DFT results

We ran r²SCAN on Ca2ZnSnO5 in Cmc2_1 and found that its frequency of the highest polar LO mode is 694 1/cm.
When Cu2SiSe2S in Cmc2_1 (T/K = 300) is calculated with r²SCAN, the phononic part of the thermal conductivity for heat flow along the crystallographic a axis is 4.0 W m⁻¹ K⁻¹, the b-direction phonon thermal conductivity kph is 4.0 W m⁻¹ K⁻¹ and the κ_lat (c axis) is 4.7 W m⁻¹ K⁻¹.
When Mg2OS in Pmmn is calculated with r²SCAN, the phonon cutoff frequency is 661 1/cm, the zone-center wavenumber νLO of the highest longitudinal mode is 661 1/cm, the arithmetic mean of the phonon frequencies is 312 1/cm, the Debye temperature from the mean phonon frequency is 599 K, the max. phononic bandgap width is 0 1/cm and the ZPE is 58.1 meV atom⁻¹.
We ran HSE06 + spin-orbit coupling on hole carriers in MgGa2SiN4 in I-42m and found that its absolute Seebeck coefficient S(T = 300 K) at doping level N = 1e+18 cm⁻³ is 576 uV/K, its absolute Seebeck coefficient S(T = 300 K) at doping level N = 1e+19 cm⁻³ is 380 uV/K, its absolute Seebeck coefficient S(T = 300 K) at doping level N = 1e+20 cm⁻³ is 204 uV/K and its absolute Seebeck coefficient S(T = 300 K) at doping level N = 1e+21 cm⁻³ is 133 uV/K.